First-principles data

At the r2SCAN+rVV10 with HSE06 band edges level, Pnnm RuAs2(101) on Fm-3m KCl(100) shows a valence band step from KCl to RuAs2 of 2.72 eV and a conduction band step from KCl to RuAs2 of -2.87 eV.

According to r2SCAN+rVV10, cubic CoAl(110) grown on rhombohedral NaInSe2(01-12), coincidence cell 3 has a minimum atom–atom distance between film and substrate of 2.28 Å and an interfacial dipole energy of 0.262 eV.